Compound	Symmetry	System	Functional	Remark	Substitution energy [eV]
ilmenite-type ZnSiO₃	R3̄	point defect Ni_Zn, 1/8 substitution	DFT (PBEsol)	-	1.8
Sc₅Fe₂Cu	Fmmm	point defect Ag_Cu, 1/4 substitution	r2SCAN+rVV10+SOC	doubtful: it includes the strain energy of another functional's geometry	-0.2
Pt2CuAl	P4/mmm	Au substituting for Cu, 1 in 8	DFT (r2SCAN)	-	0.9
ZrOsAs	P31m	Sb substituting for As (next to 6 Os and 3 Zr), 1 in 9	DFT-LDA	doubtful: it includes the strain energy of another functional's geometry	1.1
Y8CGe3Te4	R-3m	As substituting for Ge, 1 in 6	rev-vdW-DF2	doubtful: it includes the strain energy of another functional's geometry	-1.7
KICl₂	P6₃/mmc	point defect Na_K, 1/8 substitution	DFT (PBEsol)	-	0.5
Ba2RhCu2	R-3m	Fe substituting for Cu, 1 in 14	MACE-MPA-0 (machine-learned potential)	-	0.3
Mg₂SiO₄	Cmc2₁	point defect Te_Mg (4-fold site), 1/20 substitution	hybrid DFT (HSE06)	-	9.4
TaNb₂CN₂	P6̄m2	point defect W_Nb (next to 3 C and 3 N), 1/16 substitution	DFT (PBEsol)	-	1.3
ZrTiPd₂Cu₂In₂	P4̄m2	point defect Sc_Zr, 1/4 substitution	MACE-MPA-0 (machine-learned potential)	-	-0.4
NbSe2	P-6m2	Ir substituting for Nb (site 1 of 3), 1 in 12	HSE06+D3(BJ)	-	1.4
cubic perovskite BaNbO₃	-	point defect Ge_Nb, 1/8 substitution	rVV10	doubtful: it includes the strain energy of another functional's geometry	4.1
Hf₃Sn₂S₇Se₃	P3m1	point defect As_Se (site 3 of 3), 1/9 substitution	SevenNet-l3i5 (machine-learned potential)	doubtful: it includes the strain energy of another functional's geometry	0.9
In₅GaSe₆	P3m1	point defect Pb_In (site 2 of 5), 1/20 substitution	MACE-MPA-0+D3(BJ) (machine-learned potential)	-	0.9
L12 FePt₃	-	point defect Zr_Fe, 1/8 substitution	DFT (PBEsol)	not the ground state	-3.3
stannite Cu2HgSiTe4	I-42m	In substituting for Si, 1 in 5	DFT (PBEsol)	doubtful	-0.5
Ag₂Cu	P4/nmm	point defect Pd_Ag (13-fold site), 1/16 substitution	DFT (PBEsol)	-	-0.4
Y2CoPtC	P4/mmm	Zn substituting for Co, 1 in 6	optB86b-vdW	doubtful: it includes the strain energy of another functional's geometry	1.1
Sr2SnO4	Cmce	Cd substituting for Sn, 1 in 4	SevenNet-0 (machine-learned potential)	-	4.6
Ba2LaCu5S6	C2/m	N substituting for S (3-fold site), 1 in 12	DFT (r2SCAN)	-	3.1
SrCaHgP₂	Cmc2₁	point defect Ba_Sr, 1/6 substitution	DFT (r2SCAN)	-	0.0
Ba2Pt3CuGe4	C222	Co substituting for Pt (4-fold site), 1 in 9	DFT (r2SCAN)	-	1.8
Ga6AlP3As4	Cm	Pb substituting for Ga (site 3 of 6), 1 in 18	hybrid DFT (HSE06)	doubtful: it includes the strain energy of another functional's geometry	2.4
CsKSiH₆	F4̄3m	point defect Sb_Si, 1/8 substitution	r2SCAN+D3(BJ)-ATM	-	3.4